Computed values

diamond cubic Si [Fd$\bar{3}$m, cubic], Li$_\text{Si}$ center by r2SCAN → distance from the Li atom to its nearest neighbour, Si (charge 0) 2.43 Å, displacement of the Li atom from the lattice site (charge 0) 0.36 Å, distance from the Li atom to its nearest neighbour, Si (charge -1) 2.42 Å, displacement of the Li atom from the lattice site (charge -1) 0.35 Å